DFT results

Task: estimate the DFT (LDA) result for the YSc2Al(110) surface (P4mm, #99) (4.7 Å film) (remark: doubtful: it includes the strain energy of another functional's geometry).
Answer: surface formation energy 1.3 J/m²

Q: What does DFT-HSE06 give for the CaMg2S3(11-20) surface (P-3m1, #164) (9.4 Å film)?
A: The surface formation energy is 0.9 J/m².

Task: estimate the DFT-PBEsol result for the CuPd6AuSn4(10-10) surface (P-3m1, #164) (7.8 Å film).
Answer: surface formation energy 1.2 J/m²

Task: estimate the DFT-r2SCAN result for the Ag8P(100) surface (I4/mmm, #139) (8.6 Å film).
Answer: surface formation energy 0.9 J/m²

Task: estimate the DFT-PBEsol result for the Cs2NaScH6(110) surface (Fm-3m, #225) (9.4 Å film).
Answer: surface formation energy 0.3 J/m²

Task: estimate the PET-OMat-S (machine-learned potential) result for the Ag2Zn3Ga2(100) surface (C2/m, #12) (8.6 Å film).
Answer: surface formation energy 0.7 J/m²

Q: What does HSEsol give for the Ca3Sn(10-10) surface (P63/m, #176) (12.4 Å film) (remark: doubtful: it includes the strain energy of another functional's geometry)?
A: The surface formation energy is 0.7 J/m².

Task: estimate the r2SCAN+SOC result for the TiPt(110) surface (P4/mmm, #123) (17.7 Å film) (remark: doubtful: it includes the strain energy of another functional's geometry).
Answer: surface formation energy 2.3 J/m²

Task: estimate the vdW-DF-cx result for the YInSn(11-20) surface (P3m1, #156) (4.6 Å film) (remark: doubtful: it includes the strain energy of another functional's geometry).
Answer: surface formation energy 0.9 J/m²

Q: What does DFT-r2SCAN give for the LaY2In(100) surface (I-4m2, #119) (4.8 Å film)?
A: The surface formation energy is 0.8 J/m².

Task: estimate the BEEF-vdW result for the ThCd2(11-20) surface (P6/mmm, #191) (12.5 Å film) (remark: doubtful: it includes the strain energy of another functional's geometry).
Answer: surface formation energy 0.9 J/m²

Task: estimate the PET-OMat-S (machine-learned potential) result for the (010) surface of LaY2RhPd2Sn3 (Amm2) (6.5 Å film).
Answer: surface formation energy 1.1 J/m²

Task: estimate the MS2 result for the (010) surface of Ga2AlPAs2 (Imm2) (17.8 Å film) (remark: doubtful: it includes the strain energy of another functional's geometry).
Answer: surface formation energy 0.7 J/m²

Q: What does DFT-r2SCAN give for the TiMoC2(10-10) surface (R-3m, #166) (4.4 Å film)?
A: The surface formation energy is 3.5 J/m².

Task: estimate the DFT-HSE06 result for the (100) surface of LaAg4Al2 (I4/mmm) (3.5 Å film) (remark: doubtful: it includes the strain energy of another functional's geometry).
Answer: surface formation energy 1.1 J/m²

Q: What does DFT-r2SCAN give for the zircon-type scandium orthovanadate(110) surface (I41/amd, #141) (4.8 Å film)?
A: The surface formation energy is 0.9 J/m².

Q: What does MS-B86bl give for the (110) surface of Ba2Al (C2/m) (8.8 Å film) (remark: doubtful: it includes the strain energy of another functional's geometry)?
A: The surface formation energy is 0.3 J/m².

Task: estimate the MS-PBEl result for the tetragonal CePdAl3(100) surface (8.5 Å film) (remark: doubtful: it includes the strain energy of another functional's geometry).
Answer: surface formation energy 1.4 J/m²

Q: What does EAM (force field) give for the WCo5Pt6(010) surface (Cmmm, #65) (5.7 Å film)?
A: The surface formation energy is 2.3 J/m².

Task: estimate the DFT-PBEsol result for the AgAuS2(010) surface (C2/m, #12) (5.4 Å film).
Answer: surface formation energy 1.1 J/m²

Task: estimate the DFT-PBEsol result for the AgSnSb(110) surface (F-43m, #216) (9.5 Å film).
Answer: surface formation energy 0.6 J/m²

Q: What does vdW-DF2 give for the TiNb2Si2(100) surface (P4/mbm, #127) (10.0 Å film) (remark: doubtful: it includes the strain energy of another functional's geometry)?
A: The surface formation energy is 2.3 J/m².

Q: What does DFT-PBEsol give for the SrCaCr2O8(100) surface (I-4m2, #119) (3.7 Å film)?
A: The surface formation energy is 0.3 J/m².

Q: What does DFT-PBEsol give for the LaPdAgSn2(100) surface (P4/nmm, #129) (4.6 Å film)?
A: The surface formation energy is 1.0 J/m².